formula  space group  system  theory  remark  result
ZnRu3Si2  No. 123  -  LDA  doubtful: it includes the strain energy of another functional's geometry  energy of formation -0.5 eV per atom
Al4N3P  No. 8  -  TASK  -  onset of strong absorption (10 per μm) 5.043 eV; reflectance at 589 nm 15.44 %; refractive index at 589 nm 2.294; extinction coefficient at 589 nm 0.013; refractive index at 193 nm 2.890; extinction coefficient at 193 nm 1.009
Mn3Co5  Pmm2  -  OFR2  doubtful  density of states within about 0.2 eV of the Fermi level 1.093 states/eV per atom; spin polarisation near the Fermi level 8.97 %; largest spin moment on one atom 1.278 μB
AgBC4N4  P-43m  -1.6% uniaxial strain along [001]  PBEsol  -  energy relative to the unstrained cell 0.126 meV/atom; uniaxial stress, positive in tension -0.112 GPa
Si5Ge6C  No. 156  uniaxial strain ∥ [0001]: +0.75%  PBEsol  -  energy relative to the unstrained cell 0.574 meV/atom; uniaxial stress, positive in tension 1.285 GPa
Al5Ga3As3Sb5  No. 160  -  PET-OMat-S (machine-learned potential)  -  energy of formation -0.2 eV per atom
CdSn2Pb3Te6  No. 12  under an applied pressure of 1 GPa  PBEsol  -  calculated band gap 0.0 eV
RhNi3Cu3Al  R3m  -  rev-vdW-DF2  doubtful: it includes the strain energy of another functional's geometry  energy of formation -0.1 eV per atom
TiBa2GeO6  No. 123  fixed Ba2ZrGeO6 cell  HSE06  -  mean distance to the nearest neighbour 2.168 Å; mean distance from the Ti site to its 6 nearest neighbours 2.041 Å
Y2Si2Se7  No. 12  -  r²SCAN  -  transverse speed of sound in a polycrystal 2.212 km/s; elastic Debye temperature 241.4 K
Ta3C  No. 63  -  optB86b-vdW  -  density of states within about 0.2 eV of the Fermi level 0.475 states/eV per atom
Pt3FeY2Si4  No. 115  -  PBEsol  -  density of states within about 0.2 eV of the Fermi level 0.409 states/eV per atom; shear modulus (Hill average) 69.46 GPa; Young's modulus (Hill average) 183.5 GPa; elastic constant C11 251.9 GPa; elastic constant C12 113.2 GPa; elastic constant C13 139.7 GPa